L21 Pd2ZrIn | G0W0@r2SCAN | hot-electron lifetime at 2 eV (G0W0): 5.5 fs | inelastic mean free path (IMFP) of 2 eV electrons from G₀W₀: 1.47 nm | inelastic mean free path (IMFP) of 5 eV electrons from G₀W₀: 1.1 nm | G0W0 hole lifetime at 2 eV: 5.6 fs | G0W0 hole inelastic mean free path at 2 eV: 2.7 nm
tetragonal Sr4In2N [No. 141] | G0W0@r2SCAN | hot-electron lifetime at 2 eV (G0W0): 6.5 fs | inelastic mean free path (IMFP) of 2 eV electrons from G₀W₀: 1.9 nm | inelastic mean free path (IMFP) of 5 eV electrons from G₀W₀: 0.4 nm | G0W0 hole lifetime at 2 eV: 3.8 fs | G0W0 hole inelastic mean free path at 2 eV: 1.1 nm
tetragonal Sc2CoAl8 [No. 123] | G0W0@r2SCAN | hot-electron lifetime at 2 eV (G0W0): 9.7 fs | inelastic mean free path (IMFP) of 2 eV electrons from G₀W₀: 3.6 nm | inelastic mean free path (IMFP) of 5 eV electrons from G₀W₀: 0.8 nm | G0W0 hole lifetime at 2 eV: 6.8 fs | G0W0 hole inelastic mean free path at 2 eV: 2.2 nm
Zr4C3N [R-3m] | G0W0@r2SCAN | hot-electron lifetime at 2 eV (G0W0): 10.5 fs | inelastic mean free path (IMFP) of 2 eV electrons from G₀W₀: 8.5 nm | inelastic mean free path (IMFP) of 5 eV electrons from G₀W₀: 1.1 nm | G0W0 hole lifetime at 2 eV: 16.2 fs | G0W0 hole inelastic mean free path at 2 eV: 7.9 nm
rhombohedral Hf4N3 [No. 160] | G0W0@r2SCAN | hot-electron lifetime at 2 eV (G0W0): 7.5 fs | inelastic mean free path (IMFP) of 2 eV electrons from G₀W₀: 2.95 nm | inelastic mean free path (IMFP) of 5 eV electrons from G₀W₀: 0.8 nm | G0W0 hole lifetime at 2 eV: 2.6 fs | G0W0 hole inelastic mean free path at 2 eV: 0.9 nm
orthorhombic ThRu2Al10 [No. 63] | G0W0@r2SCAN | hot-electron lifetime at 2 eV (G0W0): 11.3 fs | inelastic mean free path (IMFP) of 2 eV electrons from G₀W₀: 2.4 nm | inelastic mean free path (IMFP) of 5 eV electrons from G₀W₀: 0.6 nm | G0W0 hole lifetime at 2 eV: 11.1 fs | G0W0 hole inelastic mean free path at 2 eV: 2.5 nm
orthorhombic Li3Sr3Ag [No. 44] | G0W0@r2SCAN | hot-electron lifetime at 2 eV (G0W0): 2.43 fs | inelastic mean free path (IMFP) of 2 eV electrons from G₀W₀: 1.0 nm | inelastic mean free path (IMFP) of 5 eV electrons from G₀W₀: 0.2 nm | G0W0 hole lifetime at 2 eV: 1.7 fs | G0W0 hole inelastic mean free path at 2 eV: 0.8 nm
YTlSn [Cmcm], start: r²SCAN | G0W0@r2SCAN | hot-electron lifetime at 2 eV (G0W0): 7.3 fs | inelastic mean free path (IMFP) of 2 eV electrons from G₀W₀: 3.6 nm | G0W0 hole lifetime at 2 eV: 6.9 fs | G0W0 hole inelastic mean free path at 2 eV: 3.27 nm | inelastic mean free path (IMFP) of 5 eV electrons from G₀W₀: 0.8 nm